Computed values

According to MACE-MPA-0 (machine-learned potential), AgIn2AsS2 (I-4m2) (at 1 GPa) has a lowest zone-centre optic mode frequency (negative when imaginary) of 43.72 cm-1.

At the hybrid DFT (HSE06) level, BaAg2SiS2Te2 (C2) shows a formation enthalpy of -0.83 eV/atom.

At the PET-OMAD-S (machine-learned potential) level, cubic cesium hafnium bromide shows a mean atomic volume of 34.8 Å³/atom.

According to r2SCAN+rVV10, FePtF6 (R-3) (constrained to the CuPtF6 lattice) has a calculated energy band gap of 0.00 eV.

According to r2SCAN+SOC, BeAg2GeTe4 (I-42m) has a formation enthalpy of -0.13 eV/atom.

According to DFT (PBEsol), Y2In3Ga3N8 (P3m1) has a lowest zone-centre optic mode frequency (negative when imaginary) of 29.12 cm-1.

According to DFT (r2SCAN), NaAcSeTe (R3m) has a static dielectric constant of 13.3.

At the PET-OMAD-S (machine-learned potential) level, Sr3SSe2 (P-3m1) shows a Voigt–Reuss–Hill shear modulus of 28.99 GPa, an aggregate Young's modulus Y (VRH) of 72.36 GPa, a single-crystal elastic constant C11 of 84.48 GPa, a single-crystal elastic constant C12 of 26.17 GPa, a single-crystal elastic constant C13 of 33.51 GPa and a single-crystal elastic constant C33 of 75.61 GPa.